A substitutional Mg impurity (MgC) in cubic diamond (C) was studied in HSE, where its closest magnesium–carbon distance, charge state -2 equals 1.82 Å and its magnitude of the Mg displacement from its lattice site for defect charge -2 equals 0.01 Å.